{"compound": "C20H10N2", "space_group": "P-1", "system": "at 3 GPa", "method": "LDA", "directional harmonic mean hole mass ⟨1/mh*⟩⁻¹ [m_e]": 2.340}
{"compound": "Ni7Pd2", "space_group": "P-31m", "method": "MACE-MPA-0 (machine-learned potential)", "remark": "without LO-TO splitting", "maximum zone-center phonon frequency (no LO-TO splitting) [1/cm]": 255}
{"compound": "CaBiSe2Br", "space_group": "C2/m", "system": "+0.75% biaxial strain in the (001) plane", "method": "MACE-MPA-0+D3(BJ) (machine-learned potential)", "strain energy [meV atom⁻¹]": 0.686, "average in-plane stress (σxx + σyy)/2 (tensile > 0) [GPa]": 0.492}
{"compound": "perovskite YScO3", "system": "+1.5% uniaxial strain along [100], other dimensions held", "method": "SevenNet-0+D3(BJ) (machine-learned potential)", "strain energy [meV atom⁻¹]": 2.741, "uniaxial stress (tension positive) [GPa]": 4.712}
{"compound": "Ga2TeSe", "space_group": "P-3m1", "method": "r²SCAN", "directional harmonic mean hole mass ⟨1/mh*⟩⁻¹ [m_e]": 0.263}
{"compound": "GeF4", "space_group": "I-43m", "system": "at 2 GPa", "method": "HSE06+D3", "remark": "doubtful: two programs disagree under rev-vdW-DF2", "lattice constant a [Å]": 5.212, "mass density [g/cm³]": 3.486, "average nearest-neighbor distance [Å]": 1.688, "minimum first-shell coordination distance d_min of Ge [Å]": 1.688, "longest Ge–neighbour distance in the first coordination sphere [Å]": 1.688, "(V − V0)/V0 [%]": -13.77, "experiment": "GeF4 (I-43m) at ambient pressure: density 3.148 g/cm³ (solid); GeF4 (cubic, I-43m) at ambient pressure: a = 5.485 Å (213 K)"}
{"compound": "LaNiBi", "space_group": "P63/mmc", "method": "PET-OMat-S (machine-learned potential)", "enthalpy of formation [eV atom⁻¹]": -0.61}
{"compound": "VWFe4", "space_group": "F-43m", "method": "PET-OMat-S (machine-learned potential)", "bulk modulus K [GPa]": 173}
{"compound": "C2N2O", "space_group": "Cmce", "method": "HSE06+D3", "remark": "doubtful", "directional harmonic mean hole mass ⟨1/mh*⟩⁻¹ [m_e]": 2.197}
{"compound": "CdI2", "space_group": "R-3m", "method": "G0W0+BSE", "ground-state direct-exciton binding energy [eV]": 0.474, "RI at 589 nm (incl. excitons)": 2.442, "experiment": "CdI2 (phase not stated): exciton binding energy 0.17 eV (single crystal, metastable exciton X1 near 6 eV, above the fundamental edge, reflectivity), refractive index 2.7 (at 600 nm)"}
{"compound": "LiLa2TaO6", "space_group": "P21/c", "system": "at 3 GPa", "method": "HSE", "remark": "doubtful", "directional harmonic mean hole mass ⟨1/mh*⟩⁻¹ [m_e]": 1.490}
{"compound": "Ge3Sn8C", "space_group": "P3m1", "method": "MACE-MPA-0 (machine-learned potential)", "volume per atom [Å³/atom]": 28.9}
{"compound": "K2PdF3Cl", "space_group": "Amm2", "method": "TASK", "remark": "doubtful", "directional harmonic mean hole mass ⟨1/mh*⟩⁻¹ [m_e]": 1.873}
{"compound": "La3Au3Sb2AsH3", "space_group": "R3", "method": "SCAN", "calculated E_gap [eV]": 0.29}
{"compound": "MgAu5Zn2", "space_group": "I4/mmm", "method": "PET-MAD-S 1.6 (machine-learned potential)", "lowest optical phonon frequency at Γ (imaginary shown as negative) [1/cm]": 53.47}
{"compound": "AgAuS", "space_group": "C2/c", "method": "r²SCAN+D4", "remark": "doubtful: it includes the strain energy of another functional's geometry", "energy relative to the P21/m ordering [meV atom⁻¹]": 6.636}